formula	symmetry	functional	remark	result
GaAu2Cu9	P-3m1	r2SCAN+SOC	-	formation energy from the elements -0.06 eV per atom
Mn2Pt3	I4/mmm, no. 139	PET-OMat-S (machine-learned potential)	not the ground state	c44 80.21 GPa; ν_VRH 0.318; polycrystalline longitudinal elastic wave velocity v_l 4.025 km/s; polycrystalline shear wave velocity 2.082 km/s; θ_D from the mean sound velocity 281.0 K
RbKHgTe	I-4m2	DD-RSH-CAM	-	calculated band gap E_g 2.81 eV
ScTiNi4Al2	P4/mmm	PBEsol	-	bulk elastic modulus 160 GPa